Computed values

Calculations on potassium trifluorostannate(II) [P-1] with r²SCAN yield a hole effective mass at 17° from the a axis of 2.0 m_e, a mh* (17° from b*) of 3.4 m_e and a hole effective mass at 3° from the c* axis of 20 m_e.